Computed values

We ran r2SCAN + T-matrix and Boltzmann transport on Ru on C's site in C [Fd-3m] (neutral, 1e20 defects/cm³) (remark: this method missed its lab check) and found that its mean inverse phonon lifetime at 4 THz from defect-induced force-constant changes alone is 0.13 ns⁻¹, its mean inverse phonon lifetime at 6 THz from defect-induced force-constant changes alone is 0.70 ns⁻¹, its mean inverse phonon lifetime at 8 THz from defect-induced force-constant changes alone is 2.5 ns⁻¹, its mean inverse phonon lifetime at 12 THz from defect-induced force-constant changes alone is 27 ns⁻¹, its mean inverse phonon lifetime at 16 THz from defect-induced force-constant changes alone is 170 ns⁻¹ and its mean inverse phonon lifetime at 24 THz from defect-induced force-constant changes alone is 94 ns⁻¹.

We ran HSE06 (partly with r2SCAN force constants) + T-matrix and Boltzmann transport on Zn<sub>i</sub> in zincblende SiC (charge +2, no free-carrier scattering, 1e20 defects/cm³) (remark: the same calculation in r2SCAN missed its lab check on dopants that give free carriers; the defect's scattering is probably a little low) and found that its mean inverse phonon lifetime at 2 THz from defect-induced force-constant changes alone is 0.10 ns⁻¹, its mean inverse phonon lifetime at 3 THz from defect-induced force-constant changes alone is 0.61 ns⁻¹, its mean inverse phonon lifetime at 4 THz from defect-induced force-constant changes alone is 2.3 ns⁻¹, its mean inverse phonon lifetime at 6 THz from defect-induced force-constant changes alone is 17 ns⁻¹, its mean inverse phonon lifetime at 8 THz from defect-induced force-constant changes alone is 85 ns⁻¹ and its mean inverse phonon lifetime at 12 THz from defect-induced force-constant changes alone is 160 ns⁻¹.